DFT results

Crystal, Space group, Case, Method, Lattice thermal conductivity [W m⁻¹ K⁻¹], Lattice thermal conductivity without isotope scattering [W m⁻¹ K⁻¹], Lattice thermal conductivity at a grain size of 100 nm [W m⁻¹ K⁻¹], Thermal diffusivity due to phonons [mm²/s], Isochoric heat capacity Cv [MJ/(m³ K)], "Anharmonic linewidth/frequency (heat-capacity-weighted, %)"
RhPTe, Pbca, at 600 K, DFT (r2SCAN), 9.5, 9.8, 5.9, 4.5, 2.12, 0.66